Calculated properties

C54-TiSi₂(010) on Si(001) with an oxygen interstitial at the interface, 1.35·10¹⁴ at./cm² by HSE06 (remark: an idealized interface; the same calculation in r2SCAN failed its lab check) → Schottky barrier height for electrons 0.37 eV, valence-band Schottky barrier 0.78 eV
PtGe on GaN(000-1) by r2SCAN → interfacial energy 1.35 J m⁻²
hexagonal SrCuAs (0001) covered by cubic PbF₂ (111) by r2SCAN+rVV10 → work of interfacial separation 1.00 J m⁻², d_min (film–substrate) 2.35 angstrom, interface dipole (ID) 1.04 eV
cubic Sc₃InN (100)/cubic KZnF₃ (100) by r2SCAN+rVV10 with HSE06 band edges (remark: this method failed a lab check: a barrier's change between two metals on one substrate) → barrier height ΦBn 0.69 eV, barrier height ΦBp 5.69 eV
I-42d ZnGeAs2(110) on I-42d MgSiAs2(110) by r2SCAN+rVV10 → work of separation (WoS) 1.71 J m⁻², closest approach of atoms across the junction 2.36 angstrom, interfacial dipole step Δ_dip 0.31 eV
interface between Sr (111) and C (0001) (graphite structure) by r2SCAN+rVV10 (remark: this method failed its lab check) → work of separation (WoS) 0.92 J m⁻², metal–substrate work of adhesion Wa (not exceeding 2σ_metal) 0.86 J m⁻², contact angle θ 0 deg
CuZn(110) on YOF(0001) (rhombohedral oxyfluoride structure) by r2SCAN+rVV10 (remark: this method failed a lab check: a work of adhesion's change between two substrates) → work of separation (WoS) 0.39 J m⁻², metal–substrate work of adhesion Wa (not exceeding 2σ_metal) 0.39 J m⁻², contact angle θ 139 deg
VRh/c-BN (001) interface by r2SCAN with HSE06 band edges (remark: this method failed its lab check) → barrier height ΦBn 3.41 eV, barrier height ΦBp 2.37 eV
In incorporated on Al or Ga sites at the Al₀.₂₅Ga₀.₇₅N/GaN(0001) heterojunction interface, 2.85·10¹⁴ at./cm² by HSE06 → ΔE (substituting for Ga in bulk GaN, relative to the main interface site) 0.06 eV, relative energy when substituting for Ga in the first GaN atomic layer (main interface site = 0) 0.05 eV, substitutional impurity energy on the gallium site in the second atomic plane of Al₀.₂₅Ga₀.₇₅N, referenced to the principal interface site 0.00 eV, ΔE (substituting for Ga in bulk Al₀.₂₅Ga₀.₇₅N, relative to the main interface site) -0.02 eV
I4/mmm MoSi2(110) on I4/mmm Sr2ZnN2(001) by r2SCAN+rVV10 → d_min (film–substrate) 1.92 angstrom, interface dipole (ID) 2.83 eV
interface of Hg₀.₁₂₅Cd₀.₈₇₅S₀.₆₈₇₅Se₀.₂₅Te₀.₀₆₂₅ with HgₓMg₁₋ₓSe (x = 0.375), coherently strained to (110)-oriented InP by HSE06+SOC → conduction band offset (second layer relative to the first layer) 0.246 eV, valence band offset (first layer relative to the second layer) 0.011 eV, computed bandgap of the first layer 1.427 eV, computed bandgap of the second layer 1.684 eV
Cr(110) on IrSi(010) (MnP structure) by r2SCAN+rVV10 → work of separation (WoS) 4.55 J m⁻², metal–substrate work of adhesion Wa (not exceeding 2σ_metal) 4.55 J m⁻², contact angle θ 63 deg, interface spacing 2.04 angstrom
interface of PbSnO₃ with NaNbO₃, coherently strained to (001)-oriented GdScO₃ by a dielectric-dependent hybrid+SOC → valence band offset (first layer relative to the second layer) 0.480 eV, computed bandgap of the first layer 3.220 eV, computed bandgap of the second layer 3.260 eV
trigonal Ge₂Sb₂Te₅ (0001) covered by tetragonal Ti₅Te₄ (110) by r2SCAN+rVV10 (remark: this method failed a lab check: work of separation) → work of interfacial separation 0.44 J m⁻²
TiC/diamond (100) interface by r2SCAN → interfacial energy 4.03 J m⁻²
Au(111) on PtSi(210) (MnP structure) by r2SCAN+rVV10 → work of separation (WoS) 2.29 J m⁻², metal–substrate work of adhesion Wa (not exceeding 2σ_metal) 2.29 J m⁻², interface spacing 1.70 angstrom
amorphous In₀.₆La₀.₄O₁.₅/GaN by r2SCAN (remark: a learned potential made the glass) → density of the dielectric 6.396 g/cm³, ε_inf (insulator) 4.188
interface of InSb with MgTe, coherently strained to (110)-oriented InSb by HSE06+SOC → valence band offset (first layer relative to the second layer) 1.502 eV, computed bandgap of the first layer 0.077 eV, computed bandgap of the second layer 2.893 eV
interface between Cu (111) and RuB₂ (110) (ruthenium diboride structure) by r2SCAN+rVV10 → work of separation (WoS) 3.56 J m⁻², metal–substrate work of adhesion Wa (not exceeding 2σ_metal) 3.56 J m⁻², contact angle θ 23 deg, interface spacing 1.69 angstrom
interface between W (110) and Ta₃N₅ (011) (pseudobrookite structure) by r2SCAN+rVV10 (remark: this method failed its lab check) → work of separation (WoS) 2.58 J m⁻², metal–substrate work of adhesion Wa (not exceeding 2σ_metal) 2.58 J m⁻², contact angle θ 110 deg
I4/m Zr5Te4(110) on F-43m GaAs(110) by r2SCAN+rVV10 with HSE06 band edges (remark: this method failed a lab check: a barrier's change between two metals on one substrate) → barrier height ΦBn 0.70 eV, barrier height ΦBp 0.61 eV
monoclinic ScAl₃N₄ (010) [wurtzite (11-20)]/tetragonal Ga₂AsP (100) [zincblende (110)] heterojunction by r2SCAN+rVV10 with HSE06 band edges → valence band offset (film relative to the substrate) -1.77 eV, conduction band offset (film relative to the substrate) 1.51 eV
trigonal BaMg₂As₂ (0001) covered by tetragonal CaHI (001) by r2SCAN+rVV10 → work of interfacial separation 0.28 J m⁻², d_min (film–substrate) 3.16 angstrom, interface dipole (ID) -0.53 eV
tetragonal PbTiO₃ (100) covered by rhombohedral Ga₂O₃ (0001) by r2SCAN+rVV10 → work of interfacial separation 1.52 J m⁻², d_min (film–substrate) 1.89 angstrom, interface dipole (ID) 0.67 eV